Calculated properties

Compound & Symmetry & Functional & Result \\
\hline
Co$_{5}$Pd$_{3}$ intermetallic & Pm & MEAM (force field) & G$_{VRH}$ 98.33 GPa; Young's modulus (Voigt–Reuss–Hill average) 259.2 GPa; Poisson's ratio ν$_{H}$ in the Hill approximation 0.318; polycrystalline longitudinal elastic wave velocity v$_{l}$ 6.035 km/s; transverse sound velocity v$_{t}$ of the polycrystalline aggregate 3.118 km/s; elastic Debye temperature θ$_{D}$ 446.6 K \\
Ru2GeSi & P4/mmm & PET-OMat-S (machine-learned potential) & G$_{VRH}$ 96.47 GPa; Young's modulus (Voigt–Reuss–Hill average) 253.4 GPa; Poisson's ratio ν$_{H}$ in the Hill approximation 0.313; polycrystalline longitudinal elastic wave velocity v$_{l}$ 6.128 km/s; transverse sound velocity v$_{t}$ of the polycrystalline aggregate 3.195 km/s; elastic Debye temperature θ$_{D}$ 449.2 K \\
tin scandium telluride SnSc$_{2}$Te$_{4}$ & I$\bar{4}$m2 & PET-OMAD-S (machine-learned potential) & G$_{VRH}$ 27.38 GPa; Young's modulus (Voigt–Reuss–Hill average) 68.72 GPa; elastic stiffness c11 119.8 GPa; elastic stiffness c12 14.50 GPa; elastic stiffness c13 8.84 GPa; elastic stiffness c33 116.6 GPa \\
vanadium niobium nitride V$_{4}$NbN$_{5}$ & R$\bar{3}$m & GFN1-xTB (tight binding) & G$_{VRH}$ 58.75 GPa; Young's modulus (Voigt–Reuss–Hill average) 159.6 GPa; elastic stiffness c11 279.4 GPa; elastic stiffness c12 199.0 GPa; elastic stiffness c13 122.9 GPa; elastic stiffness c33 263.0 GPa \\
Ta2SiGe3 & Amm2 & PET-OMat-S (machine-learned potential) & G$_{VRH}$ 98.39 GPa; Young's modulus (Voigt–Reuss–Hill average) 241.3 GPa \\
Ta$_{2}$Ag intermetallic & I4/mcm & PET-OMat-S (machine-learned potential) & G$_{VRH}$ 24.59 GPa; Young's modulus (Voigt–Reuss–Hill average) 70.72 GPa; elastic stiffness c11 272.4 GPa; elastic stiffness c12 165.0 GPa; elastic stiffness c13 132.2 GPa; elastic stiffness c33 309.1 GPa \\
2H-SiGe & - & PBE & G$_{VRH}$ 55.76 GPa; Young's modulus (Voigt–Reuss–Hill average) 133.6 GPa; relative energy vs. the P$\bar{6}$m2 polymorph 1.53 meV per atom; Poisson's ratio ν$_{H}$ in the Hill approximation 0.198; empirically predicted hardness H$_{V}$ 8.420 GPa \\
Co$_{2}$SeS & P$\bar{6}$m2 & PET-OMat-S (machine-learned potential) & G$_{VRH}$ 34.04 GPa; Young's modulus (Voigt–Reuss–Hill average) 92.56 GPa; elastic stiffness c11 171.9 GPa; elastic stiffness c12 76.44 GPa; elastic stiffness c13 79.74 GPa; elastic stiffness c33 173.8 GPa \\
TaWCo$_{6}$ intermetallic & P$\bar{6}$m2 & PET-OMat-S (machine-learned potential) & G$_{VRH}$ 124.1 GPa; Young's modulus (Voigt–Reuss–Hill average) 318.1 GPa; elastic stiffness c11 423.4 GPa; elastic stiffness c12 173.5 GPa; elastic stiffness c13 135.8 GPa; elastic stiffness c33 446.3 GPa \\
PtGaAl intermetallic & R$\bar{3}$m & PET-OMat-S (machine-learned potential) & G$_{VRH}$ 24.72 GPa; Young's modulus (Voigt–Reuss–Hill average) 69.01 GPa; elastic stiffness c11 150.0 GPa; elastic stiffness c12 93.21 GPa; elastic stiffness c13 89.52 GPa; elastic stiffness c33 148.5 GPa \\
B$_{2}$NP & Cm & GFN1-xTB (tight binding) & G$_{VRH}$ 94.20 GPa; Young's modulus (Voigt–Reuss–Hill average) 242.6 GPa; Poisson's ratio ν$_{H}$ in the Hill approximation 0.288; polycrystalline longitudinal elastic wave velocity v$_{l}$ 10.60 km/s; transverse sound velocity v$_{t}$ of the polycrystalline aggregate 5.786 km/s; elastic Debye temperature θ$_{D}$ 897.0 K \\
Na2PNO6 & Pm & SevenNet-0 (machine-learned potential) & G$_{VRH}$ 6.25 GPa; Young's modulus (Voigt–Reuss–Hill average) 16.46 GPa \\